DFT results

Formula	Symmetry	Theory	Result
Ge3AsP2	C2/m	r2SCAN+rVV10	bulk modulus B0 34 GPa
Mn2Sb3O5I3	P-1	r2SCAN+U+rVV10 shifted to the HSE06 gap	RI at 589 nm (42° from the c axis) 2.26; refractive index n at 48° from [010] (λ = 589 nm) 2.40; refractive index n for 589 nm light polarised nearly normal to the b–c plane 2.52
Ag3GaS3	P21/c	DFT (r2SCAN)	theoretical min. direct gap 0.92 eV
CaZnSi3O8	P-1	DFT (r2SCAN)	first-neighbor distance r(Si–O) 1.59 Å; first-neighbor distance r(Zn–O) 1.90 Å; first-neighbor distance r(Ca–O) 2.32 Å